Calculated properties

Crystal; Symmetry; Case; Functional; Remark; Result
the gas-phase dissociative ionization e⁻ + RuCl(NH2) → RuCl⁺ + NH2 + 2 e⁻; -; -; r²SCAN-D4//ωB97X-D3(BJ); not checked against measurements; 0 K thermochemical threshold energy 11.24 eV
OH-terminated 4H-SiC(0001) (one OH per surface Si atom); -; "C atom (in C5H9N2, which has no bond to the surface; bonded to H and 2 N) of reacted 1,3-dimethylimidazol-2-ylidene (turned into C5H9N2 (with H from the slab, with no bond to the surface)), areal coverage of 1.02 per square nanometer"; HSE06 ΔSCF on r²SCAN+rVV10 geometries; "an idealized termination; other products may be lower"; "carbon 1s ionisation energy referred to the adsorbate-free surface's vacuum level after calibration against a single measured line 292.78 eV; C 1s core-level shift with respect to the substrate line 4.93 eV"
NiSi; Pnma, orthorhombic; Li dissolved, Δμi ≤ 0 and vacancy E_f ≥ 0 as the only bounds on the rich limits, no limits from other compounds; PBEsol on r²SCAN geometries; the same calculation in r2SCAN missed its lab check; "equilibrium activation energy Q for diffusion via Si vacancies in the Ni-rich limit, measured from its lowest-energy site 2.16 eV; activation energy for Si-vacancy-mediated diffusion at equilibrium under Si-rich conditions, referenced to the most stable site 3.50 eV"
monoclinic HfO2; P21/c; Au on Hf's site, net spin 0 μB at charge -1 and 1 μB at charge -2; HSE06; -; "(1−/2−) defect level above the top of the valence band 3.39 eV; (1−/2−) defect level below the bottom of the conduction band 2.33 eV"
OH-terminated amorphous Al₂O₃ (7.2 OH nm⁻²); -; reaction O-H* + BuCCH → O-(BuCCH·H)* (BuCCH = 1-hexyne), A = 1.11 nm² per cell; HSE06-D3(BJ)//r²SCAN+rVV10; "r2SCAN+rVV10 missed its lab check on barriers; one patch of a glass that a learned potential made; other bonds change too; the slab has a lower form"; ΔETS (vs. separated reactants) 0.58 eV
aqueous [Cu(SO4)(H2O)3]⁻; -; "roughly tetrahedral, singlet, ligand bound by 1 sulfuryl O; ligand, in any protonation state: sulfate"; B3LYP-D4/C-PCM with no outer waters; -; "bond distance d(O–H) for the H with the most positive atomic charge 0.971 angstrom; zero-point vibrational energy (ZPVE) 234.4 kJ/mol; CN_Cu 4"
wurtzite AlN with Lu on 4.17% of the cation sites; -; stress-free, one quasi-random Al46Lu2N48 cell; r2SCAN; not checked against measurements; "lattice constant a 3.132 angstrom; lattice parameter c 5.003 angstrom"
gas-phase reaction SeH(SiH3) → SeH + SiH3; -; -; a collision-limit estimate on r²SCAN-D4//PBE0-D3(BJ); not checked against measurements; "upper-limit estimate of log10(k∞ / s⁻¹) at T = 200 °C -16.8; upper-limit estimate of log10(k∞ / s⁻¹) at T = 300 °C -11.0; upper-limit estimate of log10(k∞ / s⁻¹) at T = 400 °C -6.9"
gaseous SeCl(NHMe); -; name: chloro(methylamido)selenium; ωB97X-D3(BJ); -; "Se–Cl separation 2.199 angstrom; Se–N separation 1.780 angstrom; angle subtended at Se by Cl and N 103 degrees"
single Mo adatom on a 1-ML pseudomorphic Al overlayer on Ru(0001); -; -; transition-state theory on PBEsol with r²SCAN+rVV10's prefactor; "not checked against measurements; functionals disagree on its spin; the added element's arrangement is assumed"; "adatom hop rate per path along the easy diffusion direction at 25 °C 1.4e+09 s⁻¹; adatom hop rate per path along the easy diffusion direction at 100 °C 6.6e+09 s⁻¹; adatom hop rate per path along the easy diffusion direction at 250 °C 3.8e+10 s⁻¹; adatom hop rate per path along the easy diffusion direction at 400 °C 1e+11 s⁻¹"
amorphous In-Ga-Zn oxide (In:Ga:Zn = 10:1:1); -; O atom (neighbours In at 2.08 Å (which has 4 O), Zn at 2.09 Å (5 O), In at 2.11 Å (5 O), In at 2.52 Å (6 O)), defect-free, quenched sample 3; r²SCAN ΔSCF; "not checked against measurements; a learned potential made the glass"; core-electron binding energy shift ΔCEBE of O 1s from the O mean in the defect-free film 0.04 eV
gas-phase reaction Zr(NMe2)3(NEtMe) → Zr(NMe2)3 + NEtMe; -; -; CCSD(T)//PBE0-D3(BJ); not checked against measurements; BDE_298 373.6 kJ/mol